Crystal & System & Theory & Remark & Result \\
\hline
Al-terminated θ-CuAl2(110) / 1 atomic plane of rock-salt TiN(001) / Al-terminated θ-CuAl2(110) junction & bottom-up layer order, 5:12:5 surface meshes in the common cell, largest strain 2.8%, in-plane misorientation of close-packed rows 16° between layers 1 and 2 and 16° between layers 2 and 3 & r2SCAN & an idealized interface & interplanar spacing across the interface between the lower CuAl$_{2}$ and the TiN 2.25 Å; minimum Al-N distance at the interface between the lower CuAl$_{2}$ and the TiN 1.93 Å; minimum Al-Ti distance at the interface between the lower CuAl$_{2}$ and the TiN 2.70 Å; minimum Cu-N distance at the interface between the lower CuAl$_{2}$ and the TiN 2.11 Å; minimum Cu-Ti distance at the interface between the lower CuAl$_{2}$ and the TiN 2.67 Å \\
Cu (fcc)/Pt$_{2}$Al$_{3}$ (P$\bar{3}$m1) interface in the (111)/(11$\bar{2}$0) orientation & lower crystal first, 20:3 ratio of surface cells, max. strain 1.1%, 14° between close-packed directions of adjacent crystals & r2SCAN & an idealized interface & interplanar distance across the Cu/Pt$_{2}$Al$_{3}$ interface (Cu lower, Pt$_{2}$Al$_{3}$ upper) 2.23 Å; shortest Cu-Al distance between the lower Cu and the upper Pt$_{2}$Al$_{3}$ 2.43 Å; shortest Cu-Pt distance between the lower Cu and the upper Pt$_{2}$Al$_{3}$ 2.51 Å \\
NiAl(110)/TaN(111)/NiAl(110) sandwich with CsCl-type NiAl and 11 atomic planes of Ta-terminated rock-salt TaN & bottom-up layer order, 8:11:8 surface meshes in the common cell, largest strain 2.4%, in-plane misorientation of close-packed rows 8° between layers 1 and 2 and 8° between layers 2 and 3 & r2SCAN & an idealized interface; a layer is distorted or partly rebuilt; a lower structure may exist & interplanar spacing across the interface between the lower NiAl and the TaN 2.28 Å; minimum Al-N distance at the interface between the lower NiAl and the TaN 3.56 Å; minimum Al-Ta distance at the interface between the lower NiAl and the TaN 2.64 Å; minimum Ni-N distance at the interface between the lower NiAl and the TaN 3.44 Å; minimum Ni-Ta distance at the interface between the lower NiAl and the TaN 2.48 Å \\
CsCl-type NiAl(110) / 4 atomic planes of bcc Mo(110) / CsCl-type NiAl(110) junction & bottom-up layer order, 4:6:4 surface meshes in the common cell, largest strain 2.5%, in-plane misorientation of close-packed rows 16° between layers 1 and 2 and 16° between layers 2 and 3 & r2SCAN & an idealized interface & interlayer spacing (between the lower NiAl and the Mo) 2.29 Å; d$_{min}$(Al–Mo) between the lower NiAl and the Mo layer 2.69 Å; d$_{min}$(Ni–Mo) between the lower NiAl and the Mo layer 2.59 Å \\
N-terminated rock-salt TaN(111) / C54 TiSi2(001) junction & named from the bottom of the stack upward, surface meshes matched 7:3, strained up to 0.3% to fit, 18° angle between close-packed rows of adjacent crystals, a and c taken as the shortest and longest axes & r2SCAN & an idealized interface & interlayer spacing (between the lower TaN and the upper TiSi2) 1.48 Å; smallest nearest-neighbour N–Si separation between the lower TaN and upper TiSi$_{2}$ crystals 1.75 Å; smallest nearest-neighbour N–Ti separation between the lower TaN and upper TiSi$_{2}$ crystals 2.01 Å; smallest nearest-neighbour Ta–Si separation between the lower TaN and upper TiSi$_{2}$ crystals 2.99 Å; smallest nearest-neighbour Ta–Ti separation between the lower TaN and upper TiSi$_{2}$ crystals 2.86 Å \\
hcp Ru(0001) interlayer of 2 atomic planes between fcc Ir(111) leads & bottom to top, strain up to 0.4%, close-packed rows parallel, leads aligned & r2SCAN & an idealized interface & interface distance d$_{int}$ between Ru and the bottom Ir 2.17 Å; smallest nearest-neighbour Ir–Ru separation between the lower iridium crystal and the ruthenium 2.68 Å \\
L12 Al3Sc(111) / 4 atomic planes of hcp Ti(0001) / L12 Al3Sc(111) junction & stacked bottom to top, 1:4:1 surface unit cells, max. strain 1%, parallel close-packed directions, aligned electrodes & r2SCAN & an idealized interface & interlayer spacing (between the lower Al3Sc and the Ti) 2.37 Å; d$_{min}$(Al–Ti) between the lower Al$_{3}$Sc and the Ti layer 2.78 Å; d$_{min}$(Sc–Ti) between the lower Al$_{3}$Sc and the Ti layer 3.02 Å \\
bcc Mo(110)/2-atomic-layer hcp Ti(0001)/bcc Mo(110) sandwich & bottom → top, 15:14:15 surface cells, ε$_{max}$ = 0.9%, close-packed rows ∥ & r2SCAN & an idealized interface; a layer is distorted or partly rebuilt & interface distance d$_{int}$ between Ti and the bottom Mo 2.24 Å; smallest nearest-neighbour Mo–Ti separation between the lower molybdenum crystal and the titanium 2.63 Å \\
the fcc Ir(111) / Si-terminated fluorite NiSi2(111) junction & listed from the bottom up, matched at 13:7 surface cells, strained by up to 1.4%, each crystal's close-packed rows turned from the last one's by 5° & r2SCAN & an idealized interface & interplanar distance across the Ir/NiSi$_{2}$ interface (Ir lower, NiSi$_{2}$ upper) 1.93 Å; shortest Ir-Si distance between the lower Ir and the upper NiSi$_{2}$ 2.25 Å; shortest Ir-Ni distance between the lower Ir and the upper NiSi$_{2}$ 2.73 Å \\
C49 ZrSi2(001) / 7 atomic planes of N-terminated rock-salt TiN(111) / C49 ZrSi2(001) junction & bottom-up layer order, 4:15:4 surface meshes in the common cell, largest strain 3.8%, in-plane misorientation of close-packed rows 5° between layers 1 and 2 and 5° between layers 2 and 3 & r2SCAN & an idealized interface; a lower structure may exist & interplanar spacing across the interface between the lower ZrSi$_{2}$ and the TiN 1.34 Å; minimum Si-N distance at the interface between the lower ZrSi$_{2}$ and the TiN 1.76 Å; minimum Si-Ti distance at the interface between the lower ZrSi$_{2}$ and the TiN 2.68 Å; minimum Zr-N distance at the interface between the lower ZrSi$_{2}$ and the TiN 2.14 Å; minimum Zr-Ti distance at the interface between the lower ZrSi$_{2}$ and the TiN 3.03 Å \\
C54 TiSi2(001) / 4 atomic planes of hcp Ru(0001) / C54 TiSi2(001) junction & listed from the bottom up, matched at 1:3:1 surface cells, strained by up to 1.4%, close-packed rows parallel, with a the shortest axis and c the longest & r2SCAN & an idealized interface & interlayer spacing (between the Ru and the upper TiSi2) 2.06 Å; smallest nearest-neighbour Ru–Si separation between ruthenium and the upper TiSi$_{2}$ crystal 2.36 Å; smallest nearest-neighbour Ru–Ti separation between ruthenium and the upper TiSi$_{2}$ crystal 2.58 Å \\
fcc Ir(111) / 4 atomic planes of fcc Al(111) / fcc Ir(111) junction & listed from the bottom up, strained by up to 2.5%, close-packed rows parallel, the two leads twinned & r2SCAN & an idealized interface; a layer is distorted or partly rebuilt & interface distance d$_{int}$ between Al and the top Ir 2.01 Å; separation of the closest Al–Ir atom pair across the boundary between the Al and the upper Ir 2.56 Å \\
hcp Ru(0001) / Hf-terminated CuAl2-type Hf2Si(110) junction & lower crystal first, 4:1 ratio of surface cells, max. strain 2.3%, 27° between close-packed directions of adjacent crystals & r2SCAN & an idealized interface & interplanar distance across the Ru/Hf$_{2}$Si interface (Ru lower, Hf$_{2}$Si upper) 0.40 Å; shortest Ru-Si distance between the lower Ru and the upper Hf$_{2}$Si 2.38 Å; shortest Ru-Hf distance between the lower Ru and the upper Hf$_{2}$Si 2.81 Å \\
the fcc Cu(111) / Zr-terminated CuAl2-type Zr2Si(110) junction & listed from the bottom up, matched at 13:3 surface cells, strained by up to 1.4%, each crystal's close-packed rows turned from the last one's by 11° & r2SCAN & an idealized interface & interplanar distance across the Cu/Zr$_{2}$Si interface (Cu lower, Zr$_{2}$Si upper) 0.60 Å; shortest Cu-Si distance between the lower Cu and the upper Zr$_{2}$Si 2.33 Å; shortest Cu-Zr distance between the lower Cu and the upper Zr$_{2}$Si 2.67 Å \\
bcc W(110) / 4 atomic planes of hcp Ti(0001) / fcc Cu(111) junction & bottom-up layer order, 10:9:12 surface meshes in the common cell, largest strain 2.2%, in-plane misorientation of close-packed rows 0° between layers 1 and 2 and 29° between layers 2 and 3 & r2SCAN & an idealized interface & interface distance d$_{int}$ between Ti and the bottom W 2.31 Å; smallest nearest-neighbour W–Ti separation between the lower tungsten crystal and the titanium 2.67 Å \\
C40 TaSi2(0001) / 7 atomic planes of Ta-terminated rock-salt TaN(111) / C40 TaSi2(0001) junction & bottom-up layer order, 3:7:3 surface meshes in the common cell, largest strain 0.4%, in-plane misorientation of close-packed rows 17° between layers 1 and 2 and 17° between layers 2 and 3 & r2SCAN & an idealized interface & interplanar spacing across the interface between the lower TaSi$_{2}$ and the TaN 2.30 Å; minimum Si-N distance at the interface between the lower TaSi$_{2}$ and the TaN 3.55 Å; minimum Si-Ta distance at the interface between the lower TaSi$_{2}$ and the TaN 2.48 Å; minimum Ta-N distance at the interface between the lower TaSi$_{2}$ and the TaN 3.74 Å; shortest Ta-Ta distance (between the lower TaSi2 and the TaN) 2.71 Å \\
the fcc Cu(111) / 2 atomic planes of rock-salt TiN(001) / fcc Cu(111) junction & listed from the bottom up, matched at 5:3:5 surface cells, strained by up to 2.3%, each crystal's close-packed rows turned from the last one's by 14° then 14°, the two leads aligned & r2SCAN & an idealized interface & interlayer distance from the TiN to the overlying Cu 2.41 Å; shortest N-Cu contact at the top Cu-on-TiN interface 2.17 Å; shortest Ti-Cu contact at the top Cu-on-TiN interface 2.61 Å \\
interface of fcc Cu(111) with overlying hcp Ru(0001) & listed from the bottom up, coherent, strained by up to 3.5%, close-packed rows parallel & r2SCAN & an idealized interface & interfacial spacing for ruthenium on top of copper 2.18 Å; minimum interatomic distance d$_{min}$ between the lower Cu slab and the upper Ru slab 2.65 Å \\
the bcc W(110) / 1 atomic plane of rock-salt TiN(001) / bcc W(110) junction & listed from the bottom up, matched at 15:12:15 surface cells, strained by up to 2.2%, each crystal's close-packed rows turned from the last one's by 8° then 8° & r2SCAN & an idealized interface; a layer is distorted or partly rebuilt; a lower structure may exist & interlayer distance from the TiN to the overlying W 2.39 Å; shortest N-W contact at the top W-on-TiN interface 2.02 Å; shortest Ti-W contact at the top W-on-TiN interface 2.77 Å \\
the bcc Mo(001) / fcc Rh(001) junction & listed from the bottom up, matched at 10:13 surface cells, strained by up to 1.4%, each crystal's close-packed rows turned from the last one's by 15° & r2SCAN & an idealized interface & interfacial spacing for rhodium on top of molybdenum 1.37 Å; minimum interatomic distance d$_{min}$ between the lower Mo slab and the upper Rh slab 2.51 Å \\
L12 Al3Sc(111) / 7 atomic planes of Ti-terminated rock-salt TiN(111) / L12 Al3Sc(111) junction & stacked bottom to top, 1:4:1 surface unit cells, max. strain 2.3%, parallel close-packed directions, aligned electrodes & r2SCAN & an idealized interface & layer spacing where TiN meets the upper Al$_{3}$Sc slab 2.32 Å; d$_{min}$(N-Al) between the TiN and the top Al$_{3}$Sc 3.81 Å; d$_{min}$(Ti-Al) between the TiN and the top Al$_{3}$Sc 2.82 Å; d$_{min}$(Ti-Sc) between the TiN and the top Al$_{3}$Sc 3.00 Å \\
bcc Mo(110) / AlNi-terminated Cmmm Ni5Al3(001) junction & listed bottom to top, 14:4 surface-cell match, strain ≤ 2.4%, close-packed rows parallel & r2SCAN & an idealized interface & interplanar distance across the Mo/Ni$_{5}$Al$_{3}$ interface (Mo lower, Ni$_{5}$Al$_{3}$ upper) 2.22 Å; shortest Mo-Al distance between the lower Mo and the upper Ni$_{5}$Al$_{3}$ 2.61 Å; shortest Mo-Ni distance between the lower Mo and the upper Ni$_{5}$Al$_{3}$ 2.51 Å \\
7 atomic planes of Ti-terminated cubic (rock-salt) TiN(111) sandwiched between two fcc Rh(111) electrodes & layers given from bottom to top, coincidence supercell of 9:7:9 surface cells, strain ≤ 1.2%, close-packed directions rotated by 19° then 19° from one crystal to the next, leads in twin orientation & r2SCAN & an idealized interface & lower-interface interlayer spacing, Rh–TiN 2.14 Å; shortest Rh-N distance across the bottom TiN/Rh interface 3.36 Å; shortest Rh-Ti distance across the bottom TiN/Rh interface 2.32 Å \\
rock-salt TiC(001) / bcc Mo(110) junction & lower crystal first, 5:7 ratio of surface cells, max. strain 1.5%, 9° between close-packed directions of adjacent crystals & r2SCAN & an idealized interface & interlayer spacing (between the lower TiC and the upper Mo) 2.15 Å; shortest C–Mo distance across the interface between the lower TiC and upper Mo slabs 2.10 Å; shortest Ti–Mo distance across the interface between the lower TiC and upper Mo slabs 2.60 Å \\
D513 Ni2Al3(11-20) / 7 atomic planes of N-terminated rock-salt TiN(111) / D513 Ni2Al3(11-20) junction & bottom-up layer order, 3:14:3 surface meshes in the common cell, largest strain 4.1%, in-plane misorientation of close-packed rows 17° between layers 1 and 2 and 17° between layers 2 and 3 & r2SCAN & an idealized interface; a lower structure may exist & interplanar spacing across the interface between the lower Ni$_{2}$Al$_{3}$ and the TiN 1.12 Å; minimum Al-N distance at the interface between the lower Ni$_{2}$Al$_{3}$ and the TiN 1.90 Å; minimum Al-Ti distance at the interface between the lower Ni$_{2}$Al$_{3}$ and the TiN 2.81 Å; minimum Ni-N distance at the interface between the lower Ni$_{2}$Al$_{3}$ and the TiN 1.89 Å; minimum Ni-Ti distance at the interface between the lower Ni$_{2}$Al$_{3}$ and the TiN 2.71 Å \\
fcc Al(111) / L12 Al3Sc(111) junction & listed bottom to top, 4:1 surface-cell match, strain ≤ 1.2%, close-packed rows parallel & r2SCAN & an idealized interface & interplanar distance across the Al/Al$_{3}$Sc interface (Al lower, Al$_{3}$Sc upper) 2.36 Å; shortest Al-Al distance (between the lower Al and the upper Al3Sc) 2.84 Å; shortest Al-Sc distance between the lower Al and the upper Al$_{3}$Sc 2.95 Å \\
Cu(111)/NiAl(110) interface (fcc/CsCl structure) & lower crystal first, 20:9 ratio of surface cells, max. strain 2%, 14° between close-packed directions of adjacent crystals & r2SCAN & an idealized interface & interplanar distance across the Cu/NiAl interface (Cu lower, NiAl upper) 2.18 Å; shortest Cu-Al distance between the lower Cu and the upper NiAl 2.37 Å; shortest Cu-Ni distance between the lower Cu and the upper NiAl 2.36 Å \\
the C11b MoSi2(110) / C11b WSi2(110) junction & listed from the bottom up, strained by up to 0.2%, close-packed rows parallel & r2SCAN & an idealized interface & interlayer spacing (between the lower MoSi2 and the upper WSi2) 2.27 Å; shortest Si-Si distance (between the lower MoSi2 and the upper WSi2) 2.63 Å; smallest nearest-neighbour Si–W separation between the lower MoSi$_{2}$ and upper WSi$_{2}$ crystals 2.61 Å; smallest nearest-neighbour Mo–Si separation between the lower MoSi$_{2}$ and upper WSi$_{2}$ crystals 2.60 Å; smallest nearest-neighbour Mo–W separation between the lower MoSi$_{2}$ and upper WSi$_{2}$ crystals 3.21 Å \\
the fcc Al(111) / C11b WSi2(110) junction & listed from the bottom up, matched at 7:3 surface cells, strained by up to 2.6%, each crystal's close-packed rows turned from the last one's by 19° & r2SCAN & an idealized interface & interplanar distance across the Al/WSi$_{2}$ interface (Al lower, WSi$_{2}$ upper) 2.34 Å; shortest Al-Si distance between the lower Al and the upper WSi$_{2}$ 2.58 Å; shortest Al-W distance between the lower Al and the upper WSi$_{2}$ 2.63 Å \\
CsCl-type NiAl(110) / 6 atomic planes of Ta-terminated anti-CdI2-type Ta2N(0001) / CsCl-type NiAl(110) junction & bottom-up layer order, 8:11:8 surface meshes in the common cell, largest strain 3.2%, in-plane misorientation of close-packed rows 8° between layers 1 and 2 and 8° between layers 2 and 3 & r2SCAN & an idealized interface & layer spacing where Ta$_{2}$N meets the upper NiAl slab 2.29 Å; d$_{min}$(N-Al) between the Ta$_{2}$N and the top NiAl 3.62 Å; d$_{min}$(N-Ni) between the Ta$_{2}$N and the top NiAl 3.44 Å; d$_{min}$(Ta-Al) between the Ta$_{2}$N and the top NiAl 2.63 Å; d$_{min}$(Ta-Ni) between the Ta$_{2}$N and the top NiAl 2.50 Å \\
the rock-salt ZrN(001) / hcp Ru(0001) junction & listed from the bottom up, matched at 3:5 surface cells, strained by up to 1.1%, each crystal's close-packed rows turned from the last one's by 14° & r2SCAN & an idealized interface & interlayer spacing (between the lower ZrN and the upper Ru) 2.46 Å; shortest N–Ru distance across the interface between the lower ZrN and upper Ru slabs 2.30 Å; shortest Zr–Ru distance across the interface between the lower ZrN and upper Ru slabs 2.54 Å \\
Ta-terminated rock-salt TaN(111) / Al-terminated θ-CuAl2(110) junction & lower crystal first, 7:3 ratio of surface cells, max. strain 1.6%, 17° between close-packed directions of adjacent crystals & r2SCAN & an idealized interface; a lower structure may exist & interlayer spacing (between the lower TaN and the upper CuAl2) 2.25 Å; smallest nearest-neighbour N–Al separation between the lower TaN and upper CuAl$_{2}$ crystals 3.52 Å; smallest nearest-neighbour N–Cu separation between the lower TaN and upper CuAl$_{2}$ crystals 3.30 Å; smallest nearest-neighbour Ta–Al separation between the lower TaN and upper CuAl$_{2}$ crystals 2.69 Å; smallest nearest-neighbour Ta–Cu separation between the lower TaN and upper CuAl$_{2}$ crystals 2.57 Å \\